First-principles data

When CaHgF4 (P4/mmm) is calculated with LDA, the calculated band-gap energy is 2.3 eV.
We ran HLE16 on ScAsO₃ (R3m) and found that its CBM effective mass is 2.51 m_0.
We ran HLE16 on rhombohedral LaGaO₃ and found that its relative permittivity ε_r (electronic contribution, averaged over directions) is 5.558, its static refractive index n(0) averaged over directions is 2.357 and its n_e − n_o is -0.085.
We ran HSE06 on Al₅PSb₄ (I4̄) (-1.2% biaxial strain in the (001) plane) and found that its calculated E_g (direct) is 2.025 eV.
When CaYS₂ (R3̄m) is calculated with LDA, the average volume per atom is 20 Å3/atom.
When Heusler TiCu₂Al (+3% uniaxial strain along [110]) is calculated with r2SCAN, the near-Fermi-level density of states (DOS, window half-width ≈ 0.2 eV) is 0.407 states/eV per atom, the Fermi-surface average of v_F is 5.145 10⁵ m/s, the strain energy is 6.038 meV/atom and the uniaxial stress (tension positive) is 5.328 GPa.
When alpha-BeCl₂ (Ibam) is calculated with r2SCAN+D3(BJ), the min. optical phonon freq. at Γ (imag. as negative) is 78.67 1/cm.
We ran HSE06 on Zn₂AlBiO₆ (R3) and found that its formation energy per atom is -1.6 eV per atom.